Simulation summary

formula; system; theory; remark; result
Si(100)-(2×1), with one F on each dimer atom; "etch step (*Si)2SnF2 + HF(g) → (*Si)SnF3 + *SiH (HF breaking the Sn-Si back bond; once the site has reacted with 1 F2; Sn in place of the reacting Si atom), 1.18 nm² cell"; transition-state theory on rev-vdW-DF2//r2SCAN+rVV10; r2SCAN+rVV10 missed its lab check on barriers; "log10 of the rate of crossing the barrier in s⁻¹ (from the gas at 1 Torr, per free site, 25 °C) -15.0; log10 of the rate of crossing the barrier in s⁻¹ (from the gas at 1 Torr, per free site, 250 °C) -7.3; log10 of the rate of crossing the barrier in s⁻¹ (from the gas at 1 Torr, per free site, 600 °C) -3.1; log10 of the rate constant of crossing the barrier in s⁻¹ (from the adsorbed state, 25 °C) -11.1; log10 of the rate constant of crossing the barrier in s⁻¹ (from the adsorbed state, 250 °C) -1.0; log10 of the rate constant of crossing the barrier in s⁻¹ (from the adsorbed state, 600 °C) 4.3"
phosphosilicate glass with one P to eight Si (modelled as Si32P4O74); reaction P=O + HF → P(F)-OH of one molecule with one P=O bond, at one 1.46 Å bond picked for a low transition state, with the attacked P bonded to 4 O, and the double bond's O to 1 P; PBE0-D3(BJ) on r2SCAN+rVV10 geometries; "the glass is a bond-switching model; the highest of 2 saddles"; calculated gap of the cell at Γ (at the transition state) 7.25 eV
isolated slab with 6 metal-atom layers built from bulk antipolar Pbca ZrO2 in the (100) orientation; 4 adsorbed H2O per face per 27 Å² surface unit cell, indices based on a 10.1 × 5.3 × 5.1 Å unit cell; HSE06 on r2SCAN+rVV10 geometries; "not checked against measurements; some molecules are loosely bound and turn easily; sensitive to the arrangement of H; the k-mesh can miss a band edge"; "ionisation energy (mean of both faces) 8.70 eV; electron affinity (mean of both faces) 3.17 eV; calculated band gap (counting any surface states) 5.52 eV"
amorphous 10:1:1 indium-gallium-zinc oxide; "O atom (bonded to 3 In and 1 Zn; 3.30 Å from the defect) at an O vacancy (charge 0; the missing O was bonded to 3 In; nearest metals In at 1.5 Å, In at 1.9 Å, In at 2.6 Å, In at 3.0 Å and In at 3.5 Å)"; LAK on r2SCAN geometries; "such values missed their lab check; a learned potential made the glass"; quadrupole coupling C_Q of ¹⁷O -2.48 MHz
dissociation of adsorbed CH3CCH3 into adsorbed CH3CCH2 and an adsorbed H atom on Al-terminated γ-TiAl(110); -; harmonic transition-state theory on r2SCAN+rVV10//rev-vdW-DF2; "the same calculation in rev-vdW-DF2 missed its lab check on barriers; the slab's lower magnetic state isn't used"; "log10 of the forward rate constant in s⁻¹ (200 °C) 5.6; log10 of the forward rate constant in s⁻¹ (300 °C) 7.0; log10 of the forward rate constant in s⁻¹ (400 °C) 7.9; log10 of the backward rate constant in s⁻¹ (300 °C, per site at unit coverages) 0.6"
adsorbed MoO on Mo(321); -; RPBE//rev-vdW-DF2; the same calculation in rev-vdW-DF2 missed its lab check; formation energy (against Mo(s), H2O(g) and H2(g)) -1.15 eV
H3O⁺-assisted hydrolysis of Si(OSiH3)2(OH)–OSiH3 (a cluster mimicking SiO2) at the Si–O bond in water; associative pathway, 3 additional explicit waters, etchant concentration 1 mol/L; ωB97M-V/C-PCM//B3LYP-D4; "this method missed its lab check; probably too high, as the hydronium must stay beside the bond"; "Gibbs energy of the reactant complex relative to the separated reactants (25 °C) 43.1 kJ/mol; Gibbs energy of the first transition state relative to the separated reactants (Si-O forms, 25 °C) 93.5 kJ/mol; Gibbs energy of the first intermediate relative to the separated reactants (adduct, 25 °C) 95.2 kJ/mol; Gibbs energy of the third transition state relative to the separated reactants (Si-O breaks and H transfer, 25 °C) 91.5 kJ/mol; Gibbs energy of the product complex relative to the separated reactants (25 °C) 55.4 kJ/mol"
gas-phase reaction MoHCl3(PMe3)2 → MoCl2(PMe3)2 + HCl; -; PBE0-D3(BJ); "not checked against measurements; a ground state's spin is unsure"; "reaction enthalpy at 298 K 156.8 kJ/mol; reaction entropy at 298 K and 1 bar 168 J/(mol K)"
fcc Ni; aluminum on a lattice site (Al_Ni); DFT-PBEsol; -; "local moment on the solute 0.0 μB; change in the total moment from the defect -2.6 μB"
ZrO2:Lu (6.25 cat%) in the monoclinic P21/c phase with compensating V_O on 1.56% of sites; unstressed, disorder represented by a single Zr30Lu2O63 quasirandom cell; DFT-PBEsol; not checked against measurements; mean optical permittivity 5.22
polar orthorhombic (Pca21) ZrO2 with Mn on 3.12% of the cation sites and compensating vacancies on 1.56% of the O sites; stress-free, one quasi-random Zr31MnO63 cell, uniform polarization reversal with the polar and spacer layers swapping roles; r2SCAN+rVV10; -; "mean travel of the anions relative to the cations 0.552 Å; effective charge of an anion over its travel -1.97 e"
a-InGaZnO4; "Zn atom (with a share of the trapped electrons; neighbours O at 2.02, 2.04 and 2.05 Å; nearest metal In at 2.52 Å; 3.48 Å from the defect) at interstitial H (charge -1; as a hydroxyl; nearest metals Zn at 2.6 Å, Ga at 2.7 Å, In at 2.7 Å, Zn at 2.8 Å and Ga at 2.8 Å)"; HSE06 on r2SCAN geometries; "such values missed their lab check; a learned potential made the glass; metals trap two of the electrons, and in HSE06 such forms are almost never as stable as charge +1"; "quadrupole coupling C_Q of ⁶⁷Zn 29.9 MHz; field-gradient asymmetry η 0.52"
bulk InAs (F-43m) in which 3.7% of the arsenic sites are occupied by selenium (impurity density 6.6×10²⁰ cm⁻³); non-SOC calculation, ordered array of charge-neutral dopants, undoped r2SCAN+rVV10 cell parameters; LAK on r2SCAN geometries; not checked against measurements; dopant scattering potential for electrons (rms matrix element times cell volume, between states 0.60 Å⁻¹ apart and 1.21 eV from the band edge) 86 eV Å³
amorphous In-Ga-Zn oxide (In:Ga:Zn = 2:1:1); "Ga atom (bonded to 4 O; 3.64 Å from the defect) at interstitial H (charge +1; as a hydroxyl; nearest metals In at 2.7 Å, In at 2.7 Å, In at 2.8 Å, In at 3.2 Å and Ga at 3.4 Å)"; DFT (r2SCAN); "such values missed their lab check; a learned potential made the glass"; "quadrupole coupling C_Q of ⁷¹Ga -9.6 MHz; field-gradient asymmetry η 0.60"
gaseous Ru(iPr-fmd)2; iPr-fmd: N,N'-diisopropylformamidinato; ωB97M-V//PBE0-D3(BJ); -; ground-state spin multiplicity 3
α-Ti; diffusion of titanium-site zinc via titanium vacancies, path: the lowest for long-range travel within one plane; DFT (r2SCAN); "a rival form or path lies close; the same calculation in PBEsol missed its lab check"; "migration volume (positive if pressure raises the barrier) 0.9 Å³; slope of the migration barrier with tensile biaxial strain in the (001) plane -82 meV/%; slope of the migration barrier with tensile strain under uniaxial stress along [100] (minimum over orientations) -63 meV/%; slope of the migration barrier with tensile strain under uniaxial stress along [100] (maximum over orientations) 49 meV/%"
gas-phase protolytic ligand exchange between AlCl3 and HN(CH3)2 forming Al(N(CH3)2)Cl2 and HCl; -; ωB97X-D3(BJ); -; "Al-Cl distance (reacting bond in the first reactant) 2.07 Å; Al-Cl Mayer bond order (reacting bond in the first reactant) 1.27; Hirshfeld charge on the Al in the first reactant 0.54 e; H-N distance (reacting bond in the second reactant) 1.01 Å; H-N Mayer bond order (reacting bond in the second reactant) 0.98"
hydroxylated α-cristobalite SiO2(101) (4.9 OH/nm², single silanols); etch step (*O)3Si(OH) + H2O(g) → (*O)2Si(OH)2 + *OH (H2O breaking the Si-O back bond, with a neighbouring group of the surface as the proton's relay), 1.63 nm² surface cell; HSE06-D3(BJ)//r2SCAN+rVV10 with a CCSD(T) cluster correction; "r2SCAN+rVV10 missed its lab check on barriers; a higher saddle may lie on the way; a lower path may exist"; "activation barrier (from the adsorbed state) 2.61 eV; transition-state energy (relative to the separated reactants) 1.93 eV; reverse barrier 1.29 eV"
O vacancy in an m-HfO2(010) stack contacted on both sides by TiN(001) electrodes; 4.3 angstrom from the electrode's outer atomic plane at interface no. 1, inside monoclinic HfO2, bonding partners 3 Hf, 9.4×10¹³ per square centimetre; hybrid DFT (HSE06); "one site in one model; not checked against measurements"; "formation energy at the electrode's Fermi level (against O2 molecules) 5.98 eV; scavenging energy to move this site's O into the electrode (negative if favourable) (on an inner site of the electrode's N, which is pushed towards the interface or into it) 6.35 eV; scavenging energy to move this site's O into the electrode (negative if favourable) (in a vacancy of N that the electrode already has) 1.97 eV; energy to move this site's O to the nearer interface (negative if favourable) 0.13 eV"
S-substitutional B in freestanding ML 1T-HfS2; -; hybrid DFT (HSE06); "a carrier spreads over the cell; such sites, shapes and spins missed their lab check"; "net spin moment (charge 0) 1 μB; distance from the B atom to its nearest neighbour, S (charge 0) 1.95 Å; Bader charge of the B atom (charge 0) -0.29 e"
an isolated pair of neutral Ag and La atoms; lowest electronic state found, head-on collision, by centre-of-mass energy; scalar-relativistic Hartree-Fock; not checked against measurements; "distance of closest approach (at 3 eV) 2.192 Å; distance of closest approach (at 10 eV) 1.826 Å; distance of closest approach (at 30 eV) 1.528 Å; distance of closest approach (at 100 eV) 1.231 Å; distance of closest approach (at 300 eV) 0.987 Å; distance of closest approach (at 1000 eV) 0.730 Å"
intermediate of the gas-phase ligand exchange HfCl4 + Al(N(CH3)2)3 → Hf(N(CH3)2)Cl3 + Al(N(CH3)2)2Cl; in the singlet state, with the new bonds and those yet to be cleaved; ωB97M-V//ωB97X-D3(BJ); not checked against measurements; enthalpy at 298 K relative to the separated reactants -201.5 kJ/mol
otherwise H-covered (11-20) surface of 4H-SiC; "reaction SiH3* → SiH2* + H* (decomposition of an adsorbed fragment; the group's H moves to a surface C atom that is bonded to its site) at two bonded surface atoms (Si-SiH3 and bare C), 1.07 nm² surface cell"; transition-state theory on rev-vdW-DF2//r2SCAN+rVV10; r2SCAN+rVV10 missed its lab check on barriers; "log10 of the rate constant of crossing the barrier in s⁻¹ (1100 °C) 9.2; log10 of the rate constant of crossing the barrier in s⁻¹ (1350 °C) 9.8; log10 of the rate constant of crossing the barrier in s⁻¹ (1600 °C) 10.2"
amorphous 2:3:1 indium-gallium-zinc oxide; "O atom (bonded to 1 In and 2 Ga; to 1 In, 2 Ga and 1 Zn without the defect; 3.84 Å from the defect) at interstitial H (charge -1; as a hydroxyl; nearest metals Ga at 2.5 Å, In at 2.5 Å, Ga at 2.6 Å, Ga at 3.0 Å and Ga at 3.0 Å)"; DFT (r2SCAN); "such values missed their lab check; a learned potential made the glass; it may ionize in a larger cell; metals trap two of the electrons, and in HSE06 such forms are almost never as stable as charge +1"; "quadrupole coupling C_Q of ¹⁷O 4.35 MHz; field-gradient asymmetry η 0.77"